Computed values

| Formula | Symmetry | Case | Method | Remark | Result |
|---|---|---|---|---|---|
| monoclinic ZrO2 | P21/c | Y on Zr's site next to interstitial H, charge 0, C1 symmetry, local vibrational mode: the highest of 2, mainly a stretch of O-H | r2SCAN | - | harmonic wavenumber ν̃ 3547 cm-1; ω_harm (defect H → D) 2578 cm-1; harmonic vibrational frequency with ¹⁸O substituted for ¹⁶O at an O site 0.97 Å from the defect H atom 3536 cm-1 |
| a-InGaZnO (In:Ga:Zn = 4:1:1) with one O atom replaced by N | - | on a host O site, original nearest neighbours Ga (1.85 Å), Ga (1.87 Å) and In (2.13 Å) | r2SCAN | a learned potential made the glass; not checked against measurements, and a related check on crystals missed; a single hole may be bound too weakly; one site in one model | (0/+) defect level below the bottom of the conduction band 0.96 eV; (−/0) defect level below the bottom of the conduction band 0.14 eV; (0/+) defect level above the top of the valence band 0.11 eV; (−/0) defect level above the top of the valence band 0.93 eV |
| ionizing collision of an electron with a free CaI2 molecule producing CaI + I⁺ + 2e | - | - | PBE0-D3(BJ)//ωB97X-D3(BJ) | not checked against measurements | thermodynamic threshold energy at 0 K 14.00 eV |
| Ge-Ge scission by HF2⁻(aq) (Ge model cluster: GeH(OH)2-GeH3) | - | 3 extra explicit H2O, [etchant] = 1 M, associative pathway | r2SCAN-D4/SMD//B3LYP-D4 | this method missed its lab check | ΔGRC relative to isolated reactants (T = 25 °C) 12.9 kJ/mol; first transition-state free energy referenced to the reactants at infinite separation (germanium–fluorine bond formation, 25 °C) 41.2 kJ/mol; G(first intermediate, adduct) − G(separated reactants) at 25 °C 32.3 kJ/mol; ΔG(separated reactants → TS2) for Ge–Ge bond cleavage at 25 °C 111.3 kJ/mol; relative Gibbs energy ΔG of INT2 (bond cleaved, incoming group bound to the central atom, 25 °C, separated reactants as zero) 103.5 kJ/mol; Gibbs free energy change at 25 °C from the separated reactants to the third transition state (2 H transfers) 95.4 kJ/mol |
| bare NiSi(010), in the setting Pnma, whose b is the shortest axis | - | surface Ni atom (bonded to H and 4 Si, and to Si of the adsorbate; 0.1 Å above the adsorbate-free surface's top heavy atom) beside reacted SiH4 (split into SiH3 (on Ni and Si) and H (on Si)), coverage 0.89 per nm² | RPBE ΔSCF on r2SCAN+rVV10 geometries | its lab check passed, but had no case like this; the thin slab distorts; the surface is metastable, as it has a lower form; its calibration, in a metal, may not carry over; other products may be lower | Ni 2p3/2 binding energy (referenced to the Fermi level, calibrated to one measured line) 853.19 eV |
| gas-phase ion-pair formation e⁻ + Se(vinyl)Cl → SeCl⁻ + C2H3⁺ + e⁻ | - | - | CCSD(T)//ωB97X-D3(BJ) | not checked against measurements | thermodynamic threshold energy at 0 K 9.22 eV |
| hexagonal molybdenum ditelluride | - | W_Mo center | HSE06 | - | shortest W–Te bond length, q = 0 2.71 Å; distance of the W atom from the lattice site, charge 0 0.00 Å |
| gas-phase reaction MgI2 + H2O → MgI(OH) + HI | - | - | ωB97M-V//PBE0-D3(BJ) | not checked against measurements | molar enthalpy of reaction, Δ_rH_m, at 298 K 76.9 kJ/mol; ΔG_rxn at 298 K and 1 bar 72 kJ/mol; ΔG_rxn at 500 K and 1 bar 67 kJ/mol; ΔG_rxn at 700 K and 1 bar 62 kJ/mol |
| gas-phase reaction In(OtBu) → In(OH) + Me2C=CH2 | - | - | r2SCAN-D4//PBE0-D3(BJ) | not checked against measurements | one-step enthalpy of the transition state relative to the reactants at 298 K 240.2 kJ/mol |
| pristine W(110) | - | reaction Si2Cl6 → Si(SiCl3)Cl2* + Cl* at a full inhibitor layer of butanethiol (bound by BuSH → C4H9* + S* + ½ H2; 2.7 per nm²), surface cell area 1.48 nm² | optB88-vdW//r2SCAN+rVV10 | not checked against measurements | ΔE, separated reactants → adsorbed products -0.52 eV |
| CHCHCHCHC(ads) → CCHCHCHC(ads) + H(ads) on the Ru(10-15) surface | - | - | rev-vdW-DF2 | not checked against measurements | reaction energy with each species adsorbed separately -0.72 eV |
| HfZrO4 | Pc | Mg on Hf's site, net spin 1 μB at charge -1 and 0 μB at charge -2 | HSE06 + one-dimensional multiphonon theory | one charge is never the lowest (negative U); the host also self-traps holes; from an extrapolated curve; near or past the s-wave limit, so it only shows fast capture; such values missed their lab check badly, and real capture can be far faster | hole capture cross section by direct multiphonon emission at room temperature for the defect in charge state -2 7.2e-13 cm²; hole capture cross section by direct multiphonon emission at 150 K for the defect in charge state -2 1.6e-12 cm²; hole capture cross section by direct multiphonon emission at 450 K for the defect in charge state -2 4.3e-13 cm²; hole trapping coefficient at room temperature via direct multiphonon emission, trap charge state -2 prior to capture 5.3e-06 cm³/s; thermal activation energy of σp near 300 K, hole capture by the defect in charge state -2 -0.03 eV |
| near-interface Ge dangling bond (back bonds: 2 Ge, 1 O) in Al2O3 on Ge(001) | - | 0.9 Å into the Ge from interface 1, the upper (001) face of Ge against Al2O3, total charge 0, reaction: Ge• + H2 → Ge-H + H | HSE06 | one path at one site in one model; the released atom ends up bonded, not free; not checked against measurements | Ea (forward) 0.69 eV |
| W–W pair (neutral atoms, isolated) | - | lowest electronic state found, relative to the separated-atom limit | scalar-relativistic LDA | not checked against measurements; lacks spin-orbit coupling, which matters here | interatomic potential at 1.8 Å -5.511 eV; interatomic potential at 2 Å -6.902 eV |
| the aqueous cleavage of the Si-N bond of SiF3-NH2 (a cluster model of silicon nitride) by OH⁻ | - | 3 further explicit waters, etchant at 1 mol/L, associative path | LC-ωPBE-D3(BJ)/SMD//B3LYP-D4 | this method missed its lab check | ΔGRC relative to isolated reactants (T = 25 °C) 38.0 kJ/mol; first transition-state free energy referenced to the reactants at infinite separation (silicon–oxygen bond formation, 25 °C) 45.9 kJ/mol; G(first intermediate, adduct) − G(separated reactants) at 25 °C 13.1 kJ/mol; ΔG of the second intermediate vs. separated reactants (adduct, 25 °C) -62.5 kJ/mol; ΔG‡ for H transfer via TS3 measured from the separated reactants at 25 °C -27.4 kJ/mol; Gibbs energy ΔG at 25 °C of the third intermediate (an adduct) referenced to infinitely separated reactants -43.3 kJ/mol |
| thermal ALD of Mo on Mo(110) from MoH2(EtCp)2, then O2, then NH3 | - | doses: 10 Pa for 2 s then 100 Pa for 10 s then 100 Pa for 10 s, with 5 s purges | a mean-field microkinetic model on r2SCAN+rVV10//rev-vdW-DF2 (worse than guessing on published processes) | this model missed its lab check; the precursor already loosens a ligand as it lands; the model has no sink for the precursor's carbon, so any that stays limits growth; saturation is unsure, as dense layers rebuild the surface; no growth of Mo, with solid MoO2 favoured; that may be false, as this functional puts deposition too far uphill | net Mo GPC at 100 °C 0.00 atoms/nm²; net Mo GPC at 200 °C 0.00 atoms/nm²; net Mo GPC at 300 °C 0.00 atoms/nm²; net Mo GPC at 400 °C 0.00 atoms/nm² |
| InGaZnO4 (amorphous, 6.9 surface OH per nm²) | - | Cl atom (bonded to B, and to Zn of the surface) of intact adsorbed BCl3, adsorbed at an areal density of 0.86/nm² | PBEsol ΔSCF on r2SCAN+rVV10 geometries | its lab check passed, but had no case like this; one small patch, and a learned potential made the glass; the surface is metastable, as it has a lower form; a bond of the surface opens | Cl 2p3/2 XPS peak position on a binding-energy scale zeroed at the adsorbate-free surface's vacuum level and calibrated with one measured line 203.94 eV |
| CH3-terminated α-cristobalite SiO2(101) (4.9 Si-CH3/nm²) | - | surface Si atom (bonded to 3 O, and to F of the adsorbate; 2.3 Å below the adsorbate-free surface's top heavy atom) beside reacted XeF2 (split into CH3FXe (with CH3 from the slab, with no bond to the surface) and F (on Si)), adsorbed at an areal density of 0.61/nm² | r2SCAN on r2SCAN+rVV10 geometries | other products may be lower | net Bader charge of the silicon atom in the ground state 3.24 e; Bader atomic charge q(Si) in the core-hole final state, hole charge counted 3.54 e |
| germanium | Fd-3m | ordered alloy with Si substituting for 1 of 8 Ge atoms, Ge7Si (P-43m), uncharged cell, pure shear stress on (111) along [11-2], other stresses zero | r2SCAN | - | energy increase ΔE relative to the unsheared crystal at 35% shear strain 248.8 meV atom⁻¹ |
| the reaction SiF3I* → SiF3* + I* on Si-terminated C49-TiSi2(021) (axes a < c < b) | - | - | r2SCAN+rVV10//rev-vdW-DF2 | not checked against measurements | reaction energy with each species adsorbed separately -1.54 eV |
| m-hafnia | - | V_O–H_i pair, charge -2, spin 1/2, on the O site with 4 Hf at a mean 2.20 Å, about C1 symmetry, nucleus: Hf with 1 H at 2.05 Å and 6 O at 2.06 to 2.28 Å, 3.22 Å from the atom with the most spin | r2SCAN on HSE06 geometries | - | net unpaired spin inside the atomic Voronoi polyhedron 0.106 electrons |
| gas-phase dissociation Ru(EtCp)Et⁻ → RuEt⁻ + EtCp | - | - | ωB97M-V//ωB97X-D3(BJ) | not checked against measurements; spin-contaminated | E_diss at 0 K 3.99 eV |
| 4H-SiC | P63mc | interstitial H, 4H polytype, charge +1, Cs symmetry | RPBE at r2SCAN's lattice | - | H-C bond distance at the defect site 1.124 Å |
| amorphous In-Ga-Zn oxide (In:Ga:Zn = 1:3:2) | - | Zn atom (neighbours O at 1.93, 1.97, 2.02 and 2.31 Å; nearest metal Ga at 2.87 Å; 1.96 Å from the defect) at an O vacancy (charge +1; the missing O was bonded to 2 Ga and 1 Zn; nearest metals Ga at 1.7 Å, Ga at 1.8 Å, Zn at 2.0 Å, Ga at 2.7 Å and Zn at 3.4 Å) | HSE06 on r2SCAN geometries | a learned potential made the glass; this form is never the stable one in HSE06 | s-projected atomic spin population (PAW sphere) 0.011 electrons; np↑ − np↓ within the atomic PAW sphere 0.030 electrons; l = 2 spin population in the atom's PAW augmentation sphere 0.016 electrons |
| decomposition of adsorbed CH3N(C)CH2CN(CH)CH3 to adsorbed CH3N(C)CH2CNCH3 and adsorbed CH on the Ni(111) surface | - | - | r2SCAN+rVV10//rev-vdW-DF2 | the same calculation in rev-vdW-DF2 missed its lab check | forward barrier Ea,fwd, referenced to the adsorbed reactant 0.55 eV |
| two-atom system of uncharged Se and Au in free space | - | lowest electronic state found, unrestricted calculation | scalar-relativistic r2SCAN | - | total spin squared ⟨S²⟩ at an interatomic distance of 0.35 Å 1.68; total spin squared ⟨S²⟩ at an interatomic distance of 0.4 Å 0.75; total spin squared ⟨S²⟩ at an interatomic distance of 0.45 Å 0.76; total spin squared ⟨S²⟩ at an interatomic distance of 0.5 Å 0.76; total spin squared ⟨S²⟩ at an interatomic distance of 0.6 Å 0.75; total spin squared ⟨S²⟩ at an interatomic distance of 0.7 Å 0.75 |
| gas-phase dissociative ionization e⁻ + GeH2Ph → GeH2 + Ph⁺ + 2 e⁻ | - | - | ωB97M-V//ωB97X-D3(BJ) | not checked against measurements | thermodynamic threshold energy at 0 K 10.66 eV |
| 2H-tungsten disulphide | P63/mmc | Nb_W center, 2H polytype, at the measured lattice, charge -1, atom: W with 6 S at 2.40 Å, 3.2 Å from the defect | PBEsol ΔSCF on r2SCAN geometries | such values missed their lab check, which had only other elements | EB(W 4f) − EB(W 4f, perfect crystal) -0.50 eV |
| reaction ring-C6* → chain-C6* on Al-terminated γ-TiAl(110) | - | chain-C6: a chain of bare carbon atoms, ring-C6: a ring of bare carbon atoms | r2SCAN+rVV10//rev-vdW-DF2 | not checked against measurements; the surface itself rearranges; the slab's lower magnetic state isn't used | reaction energy with each species adsorbed separately -2.10 eV |
| two-atom system of uncharged Mg and Os in free space | - | lowest state found, repulsive part of V(R), classical collision of moving Os with stationary Mg, lab-frame projectile energy | scalar-relativistic r2SCAN | not checked against measurements | nuclear stopping power per unit atomic number density at 883 eV 667 eV Å²; nuclear stopping power per unit atomic number density at 2648 eV 1220 eV Å²; nuclear stopping power per unit atomic number density at 8827 eV 2090 eV Å²; nuclear stopping power per unit atomic number density at 26480 eV 3150 eV Å² |
| gaseous C6F5 | - | name: pentafluorophenyl radical | ωB97X-D3(BJ) | - | algebraically smallest Hirshfeld charge of an individual carbon atom -0.01 e; highest net charge on an individual carbon atom from Hirshfeld population analysis 0.05 e; partial charge per F atom (Hirshfeld) -0.04 e; minimum C atomic spin population (Hirshfeld) -0.02; highest C Hirshfeld spin population 0.79; Hirshfeld spin population ρ_spin of each F 0.01 |
| amorphous phase of Si2N2O | - | one triplet O2 molecule, static structure, most stable location in one simulation box, center-to-nearest-atom distance in undisturbed glass: 2.62 Å, shortest O···O contact: 2.67 Å | r2SCAN+rVV10 | a learned potential made the glass; the search can miss sites where the gas takes an electron or reacts | highest harmonic frequency from the guest-only partial Hessian 1610 cm-1; ω_harm of the guest (2nd highest mode, fixed host) 210 cm-1; 3rd highest harmonic vibrational wavenumber of the guest in the rigid glass 170 cm-1; harmonic vibrational frequency of the guest's 4th highest mode with the glass atoms frozen 140 cm-1; harmonic vibrational frequency of the guest's 5th highest mode with the glass atoms frozen 100 cm-1; harmonic vibrational frequency of the guest's 6th highest mode with the glass atoms frozen 100 cm-1 |